Co on Sn's site in rutile SnO2 (P42/mnm) (in its lowest form at each charge) was studied in HSE (remark: the supercell may bias an open shell's anisotropy; not checked against measurements), where its dE_f/dε_∥ ((001) biaxial strain, tension positive, charge state -1, EF = E_VBM) equals 52 meV/% and its slope of defect formation energy vs. tensile strain, uniaxial stress along [100], charge -1, Fermi level at the valence band edge equals 11 meV/%.
C_O-F_O in corundum (Al2O3) (ground-state configuration in each charge state) was studied in DD-r²SCAN (remark: the supercell may bias an open shell's anisotropy; not checked against measurements), where its strain derivative of the formation energy in charge state 0 under tensile biaxial strain in the (001) plane equals -186 meV/%, its strain sensitivity of the defect formation energy under [100] uniaxial tensile stress, signed minimum over orientations (q = 0) equals -76 meV/% and its rate of change of the formation energy with uniaxial-stress tensile strain along [100], q = 0, highest value over orientations equals -51 meV/%.
Ti_Si-H_i in β-Si3N4 (No. 176) (ground-state configuration in each charge state) was studied in HSE (remark: the supercell may bias an open shell's anisotropy; not checked against measurements), where its strain derivative of the formation energy in charge state 0 under tensile biaxial strain in the (001) plane equals -201 meV/%, its strain sensitivity of the defect formation energy under [100] uniaxial tensile stress, signed minimum over orientations (q = 0) equals -129 meV/% and its rate of change of the formation energy with uniaxial-stress tensile strain along [100], q = 0, highest value over orientations equals 15 meV/%.
Ga on In's site in bixbyite In2O3 (Ia-3) (in its lowest form at each charge) was studied in HSEsol (remark: the supercell may bias an open shell's anisotropy; not checked against measurements), where its minimum dE_f/dε over defect orientations for biaxial tensile strain in the (001) plane, q = +1, EF at the VBM equals 30 meV/%, its (dE_f/dε_∥)_max over orientations, (001) biaxial strain, tension positive, q = +1, EF = E_VBM equals 124 meV/%, its rate of change of the formation energy with uniaxial-stress tensile strain along [110], q = +1, Fermi energy at the valence band edge, lowest value over orientations equals 7 meV/% and its formation energy change per unit tensile strain under [110] uniaxial stress, highest value over orientations, q = +1, EF at the valence band maximum equals 51 meV/%.
Within DD-r²SCAN, S_O-Ti_Hf in monoclinic HfO2 (ground-state configuration in each charge state) (remark: the supercell may bias an open shell's anisotropy; not checked against measurements) is found to have a dE_f/dε_∥ ((001) biaxial strain, tension positive, charge state -2, EF = E_VBM) of -338 meV/% and a slope of defect formation energy vs. tensile strain, uniaxial stress along [100], charge -2, Fermi level at the valence band edge of -104 meV/%.